crystal  symmetry  theory  result
Ni5Cu  P4/mmm  DFT (r2SCAN)  hyperbolic window width 0.00 eV; mean imaginary dielectric constant ε₂ due to interband transitions at wavelengths of 800 to 2500 nm 36
orthorhombic BaRh₃BAs  #63  DFT (r2SCAN)  arsenic 4s occupation number per atom 1.6; EF-referenced center of mass of the occupied As 4s partial DOS -12.03 eV; arsenic 4p occupation number per atom 3.6; EF-referenced center of mass of the occupied As 4p partial DOS -4.38 eV
tetragonal ScMgTl₂  #123  DFT (r2SCAN)  hyperbolic window width 0.00 eV; mean imaginary dielectric constant ε₂ due to interband transitions at wavelengths of 800 to 2500 nm 46
orthorhombic Tm₃Ir  #62  DFT (r2SCAN)  volume-normalised absorption cross-section of a small spherical particle in water over 400–700 nm 17 μm²/μm³; volume-normalised absorption cross-section of a small spherical particle in water over 700–1350 nm 6.4 μm²/μm³
orthorhombic La₂ZnGe₃  #25  DFT (r2SCAN)  volume-normalised absorption cross-section of a small spherical particle in water over 400–700 nm 16 μm²/μm³; volume-normalised absorption cross-section of a small spherical particle in water over 700–1350 nm 5.8 μm²/μm³
hexagonal SrPdSb  #194  r2SCAN+rVV10  NN Pd–Sb separation 2.61 Å; NN Sr–Pd separation 3.47 Å
triclinic RbPuSn₂Br₈  #2  r2SCAN+rVV10 shifted to the HSE06 gap  threshold energy for direct absorption of 1 per micrometer 3.51 eV; calculated energy difference ΔE (absorption onset minus band gap) 0.56 eV; threshold energy for direct absorption of 10 per micrometer 5.16 eV; α_direct at λ = 589 nm 0.00 per μm; photovoltaic efficiency limit of a 0.5 μm film from direct optical transitions 0.8 %
RaFeIO6  P312  DFT (r2SCAN)  iron 3d occupation number per atom 5.7; centre of gravity of the occupied Fe 3d states with respect to the top of the valence band -4.10 eV; iodine 5p occupation number per atom 1.4; centre of gravity of the occupied I 5p states with respect to the top of the valence band -6.65 eV; oxygen 2p occupation number per atom 5.1; centre of gravity of the occupied O 2p states with respect to the top of the valence band -3.05 eV